| compound | space group | method | result |
|---|---|---|---|
| Y3Fe6Co2Ni | R-3m | DFT-r2SCAN | EFG tensor eigenvalue Vzz for Ni -2.23 ×10²¹ V/m²; (Vxx − Vyy)/Vzz at the Ni site 0.00; magnitude of the Ni quadrupole coupling constant 8.73 MHz; Ni NQR frequency ν_NQR (highest line) 4.36 MHz |
| monoclinic barium silver niobium sulfide (BaAgNbS4) | P21/m | r²SCAN+rVV10 | EFG tensor eigenvalue Vzz for Ag -8.63 ×10²¹ V/m²; (Vxx − Vyy)/Vzz at the Ag site 0.58; EFG tensor eigenvalue Vzz for Ba -7.50 ×10²¹ V/m²; (Vxx − Vyy)/Vzz at the Ba site 0.44; magnitude of the Ba quadrupole coupling constant 42.8 MHz; Ba NQR frequency ν_NQR (highest line) 22.1 MHz |